DFT results

tetragonal SiS2 (bands: hse06, direction: fastest, kelvin: 300, field: 20, length: 50) was studied in ensemble Monte Carlo (on r2SCAN's valleys corrected by HSE06), where its peak electron drift velocity equals 1.27 10⁷ cm/s, its electric field to reach 90% of the maximum electron drift velocity equals 110 kV/cm, its relative decrease in electron velocity between the peak-velocity field and twice that field equals 16 %, its electron drift velocity at 20 kV/cm equals 0.37 10⁷ cm/s, its electron ⟨E⟩ at 20 kV/cm equals 0.043 eV and its average electron velocity over the first 50 nm at 20 kV/cm equals 0.34 10⁷ cm/s. Within ensemble Monte Carlo (on r2SCAN's valleys corrected by HSE06), CdZn3Se4 (I-42m) (bands: hse06, direction: fastest, kelvin: 300, field: 100, length: 50) is found to have a peak electron drift velocity of 1.86 10⁷ cm/s, an electric field to reach 90% of the maximum electron drift velocity of 21 kV/cm, an electric field at peak electron drift velocity of 27 kV/cm, a relative decrease in electron velocity between the peak-velocity field and twice that field of 33 %, an electron drift velocity at 100 kV/cm of 0.86 10⁷ cm/s and an electron ⟨E⟩ at 100 kV/cm of 1.361 eV. LiYCd2Te4 (P-3m1, #164) (bands: hse06, direction: fastest, kelvin: 300, field: 100, length: 50) was studied in ensemble Monte Carlo (on r2SCAN's valleys corrected by HSE06), where its peak electron drift velocity equals 0.67 10⁷ cm/s, its electric field to reach 90% of the maximum electron drift velocity equals 120 kV/cm, its electron drift velocity at 100 kV/cm equals 0.54 10⁷ cm/s, its electron ⟨E⟩ at 100 kV/cm equals 0.089 eV, its average electron velocity over the first 50 nm at 100 kV/cm equals 0.53 10⁷ cm/s and its electron mobility parallel to the electric field (Monte Carlo) equals 60 cm²/Vs. AgInGeSe4 (I-4) (bands: hse06, direction: fastest, kelvin: 300, field: 100, length: 50) was studied in ensemble Monte Carlo (on r2SCAN's valleys corrected by HSE06), where its peak electron drift velocity equals 1.39 10⁷ cm/s, its electric field to reach 90% of the maximum electron drift velocity equals 16 kV/cm, its electric field at peak electron drift velocity equals 21 kV/cm, its relative decrease in electron velocity between the peak-velocity field and twice that field equals 34 %, its electron drift velocity at 100 kV/cm equals 0.50 10⁷ cm/s and its electron ⟨E⟩ at 100 kV/cm equals 0.666 eV.